{"formula": "gaseous [InMe2Et]2", "xc": "PBE0-D3(BJ)", "dipole moment [D]": 0.01, "HOMO energy [eV]": -6.72, "calculated HOMO-LUMO gap [eV]": 6.24, "zero-point energy [kJ/mol]": 711.6, "standard entropy at 298 K [J/(mol K)]": 625, "harmonic wavenumber of the strongest infrared band [cm-1]": 569}
{"formula": "gaseous GaMe2(StBu)", "xc": "PBE0-D3(BJ)", "dipole moment [D]": 1.76, "HOMO energy [eV]": -6.73, "calculated HOMO-LUMO gap [eV]": 6.23, "zero-point energy [kJ/mol]": 513.3, "standard entropy at 298 K [J/(mol K)]": 474, "harmonic wavenumber of the strongest infrared band [cm-1]": 3042}
{"formula": "gaseous RuO(SiH3)F3", "xc": "ωB97X-D3(BJ)", "remark": "a species has a lower, rearranged form", "dipole moment [D]": 4.02}
{"formula": "gaseous OsO2", "xc": "PBE0-D3(BJ)", "dipole moment [D]": 1.89, "HOMO energy [eV]": -7.91, "calculated HOMO-LUMO gap [eV]": 3.59, "zero-point energy [kJ/mol]": 13.9, "standard entropy at 298 K [J/(mol K)]": 283, "harmonic wavenumber of the strongest infrared band [cm-1]": 1009}
{"formula": "gaseous WF(OH)5", "xc": "PBE0-D3(BJ)", "dipole moment [D]": 1.51, "HOMO energy [eV]": -9.09, "calculated HOMO-LUMO gap [eV]": 6.47, "zero-point energy [kJ/mol]": 189.5, "standard entropy at 298 K [J/(mol K)]": 408, "harmonic wavenumber of the strongest infrared band [cm-1]": 653}
{"formula": "isolated neutral Li–Kr atom pair", "case": "lowest electronic state found, positive if the Kr end is positive", "xc": "scalar-relativistic r²SCAN", "dipole moment (0.1 Å apart) [D]": 1.20, "dipole moment (0.125 Å apart) [D]": 0.74, "dipole moment (0.15 Å apart) [D]": 0.51, "dipole moment (0.2 Å apart) [D]": 0.45, "dipole moment (0.25 Å apart) [D]": 0.66, "dipole moment (0.3 Å apart) [D]": 0.83}
{"formula": "an isolated pair of neutral H and Mo atoms", "case": "lowest electronic state found, positive if the Mo end is positive", "xc": "scalar-relativistic r²SCAN", "dipole moment (0.05 Å apart) [D]": 0.20, "dipole moment (0.07 Å apart) [D]": 0.11, "dipole moment (0.1 Å apart) [D]": 0.06, "dipole moment (0.125 Å apart) [D]": 0.09, "dipole moment (0.15 Å apart) [D]": 0.13, "dipole moment (0.2 Å apart) [D]": 0.19}
{"formula": "gaseous MoO(NH2)(OH)Cl2", "xc": "ωB97X-D3(BJ)", "dipole moment [D]": 2.38}
{"formula": "isolated neutral H–Hf atom pair", "case": "lowest electronic state found, positive if the Hf end is positive", "xc": "scalar-relativistic r²SCAN", "dipole moment (0.3 Å apart) [D]": 0.01, "dipole moment (0.35 Å apart) [D]": 0.05, "dipole moment (0.4 Å apart) [D]": 0.09, "dipole moment (0.45 Å apart) [D]": 0.17, "dipole moment (0.5 Å apart) [D]": 0.28, "dipole moment (0.6 Å apart) [D]": 0.30}
{"formula": "gaseous MoF4(NH2)", "case": "name: amidotetrafluoromolybdenum", "xc": "ωB97M-V without VV10//ωB97X-D3(BJ)", "dipole moment [D]": 2.83}
{"formula": "gaseous HfMeCl", "case": "name: chloro(methyl)hafnium", "xc": "ωB97M-V without VV10//ωB97X-D3(BJ)", "dipole moment [D]": 1.88}
{"formula": "isolated neutral Kr–Rh atom pair", "case": "lowest electronic state found, positive if the Rh end is positive", "xc": "scalar-relativistic r²SCAN", "dipole moment (2.2 Å apart) [D]": -0.16, "dipole moment (2.4 Å apart) [D]": -0.56, "dipole moment (2.6 Å apart) [D]": -2.24, "dipole moment (2.8 Å apart) [D]": -1.82, "dipole moment (3 Å apart) [D]": -1.41}